Simulation summary

With G0W0 from r2SCAN, we obtain for Ca2In2S5 (space group P-3m1, trigonal) a computed band gap by G0W0 of 2.19 eV. Calculations on interstitial Ne (Ne(i)) in RbPrB12 (space group Fm-3m, cubic) with DFT-r2SCAN (remark: 4f moments left out) yield a binding energy of one added Ne atom of -3.46 eV, a volume that one added Ne atom takes up of 11.0 Å³ and a change of the cell's net moment with one Ne atom added of 0.00 μB. With DFT-r2SCAN, we obtain for LuTiTaO6 (space group Pna2_1, orthorhombic) a net magnetic moment of 0.00 μB per atom. With DFT-r2SCAN, we obtain for the (001) surface plane of Li2CaSiO4 (space group I-42m, tetragonal) a surface energy of 1.03 J/m². With DFT-r2SCAN, we obtain for the (21-32) surface plane of Zr5Ga3C (space group P6_3/mcm, hexagonal) a surface energy of 1.96 J/m². With DFT-HSE06, we obtain for ordered CdSe0.25S0.75 (space group P-43m, cubic) a bulk modulus in HSE06 of 57 GPa, a shear modulus in HSE06 of 18 GPa and a Young's modulus in HSE06 of 49 GPa. Calculations on Sr6Sb3O2 (space group I4/mmm, tetragonal) with r2SCAN+rVV10 yield a density of 4.68 g/cm³, an energy above competing phases of 72 meV/atom, a cohesive energy of 4.21 eV/atom and a states at Fermi level of 0.50 per eV per atom. With r2SCAN0, we obtain for La2Si3O9 (space group P6_3/m, hexagonal) a volume of 14.4 Å³ per atom.